First-principles data

Within r²SCAN, the (110) surface of Au6CuIn2 (P42/mnm) (12.5 Å film) is found to have a density of states within about 0.2 eV of the Fermi level of 0.318 states/eV per atom.
A (100) slab of Hf₂Ga₅ intermetallic (P4/mbm) (4.7 Å film) was studied in r²SCAN, where its density of states within about 0.2 eV of the Fermi level equals 0.903 states/eV per atom.
A Sb(Se) center (6-fold site) in cesium copper zirconium selenide (CsCuZrSe₃) (Cmcm) (1 in 18) was studied in r²SCAN, where its lattice constant a equals 3.915 Å, its lattice constant b equals 16.29 Å, its lattice constant c equals 10.29 Å, its mean distance from the doped site to its nearest neighbour equals 2.538 Å and its change in volume per atom equals 1.068 %.
Within r²SCAN+rVV10, the (001) surface of FeSi2 (P4/mmm) (20.4 Å film) is found to have a density of states within about 0.2 eV of the Fermi level of 0.372 states/eV per atom.
A sheet of zirconium vanadium tin selenide (ZrV₂SnSe₈) (C2) (1 layer) was studied in rMS-RPBEl (remark: doubtful: it includes the strain energy of another functional's geometry), where its formation energy equals -0.7 eV/atom.
Be₂CdSe₂S (Cc) was studied in PET-OMAD-S (machine-learned potential), where its transverse speed of sound in a polycrystal equals 2.761 km/s and its elastic Debye temperature equals 343.7 K.
Within HSE, a (0001) slab of MgCu₂Zn₄ intermetallic (R3̄m) (18.5 Å film) is found to have a work function of 3.8 eV.
Si substituting for In in La3InO (R-3m) (1 in 7) was studied in PET-OMAD-S (machine-learned potential), where its substitution energy equals 0.2 eV.
Within r²SCAN+D3(BJ), a (010) slab of Ta₂NbW₃ intermetallic (Cmmm) (20.4 Å film) is found to have a work function of 4.8 eV.
Ru2Rh2NiAl5 (P4mm) was studied in PET-OMat-S (machine-learned potential) (remark: without LO-TO splitting), where its highest zone-center phonon equals 378 cm-1.
Within GGA-PBEsol, a neutral v(Cd) center (site 2 of 3) in cadmium mercury telluride (Cd₂HgTe₃) (P4̄m2) (24-atom cell, from the pure elements) is found to have a formation energy of 2.3 eV.
Mo substituting for Co in fluorite-type CoSi2 (Fm-3m) (1 in 8) was studied in DFT-LDA, where its density of states within about 0.4 eV of the Fermi level equals 0.286 states/eV per atom.
Br substituting for S (site 4 of 4) in W2VReS8 (Pmm2) (1 in 16) was studied in rVV10, where its theoretical widest gap near the Fermi level equals 0.360 eV and its theoretical gap between filled and empty levels equals 0.000 eV.
Within r²SCAN+rVV10, FeCoPt₆ intermetallic (Fm3̄m) is found to have a volume of 14 Å³/atom.
the CoPS(010) surface (Pmn2₁) (13.1 Å film) was studied in HISS (remark: doubtful: it includes the strain energy of another functional's geometry), where its surface energy equals 2.0 J/m2.
A Ge(C) center in antiperovskite ZnNi₃C (1 in 8) was studied in GGA-PBEsol (remark: doubtful: the cell isn't fully relaxed), where its substitution energy equals 1.4 eV.
A neutral Inᵢ center in yttrium indium tin carbide (Y₄InSnC₂) (P6̄m2) (32-atom cell, from the pure elements) was studied in HSE (remark: doubtful: it includes the strain energy of another functional's geometry), where its formation energy equals -0.4 eV.
Within HSE, AgBi3Te4 (I4/mmm) is found to have a theoretical band gap of 0.0 eV.
PbSnAlNaO₆ (R3) was studied in WC (remark: doubtful: it includes the strain energy of another functional's geometry), where its formation energy equals -1.8 eV/atom.
A (001) slab of strontium zinc oxide (Sr₂ZnO₃) (C2/c) (11.8 Å film) was studied in DFT-LDA, where its ionization potential equals 4.8 eV.
Within BEEF-vdW, a Ga(Si) center (site 2 of 5) in Si₄C (Imm2) (1 in 40) (remark: doubtful: it includes the strain energy of another functional's geometry) is found to have a substitution energy of 0.7 eV.
Within RPA@r²SCAN, V3Ni (Pm-3n) is found to have a formation energy of -0.1 eV/atom.
A neutral Si vacancy in Hg2SiS4 (I-4) (35-atom cell) was studied in GGA-PBEsol, where its mean outward shift of the defect site's first shell of neighbours equals -0.447 Å and its largest shift of a host atom equals 1.782 Å.
A Co(Pt) center (7-fold site) in strontium platinum silicide (SrPt₃Si₂) (P6₃/mmc) (1 in 18) was studied in HSE, where its substitution energy equals 1.8 eV.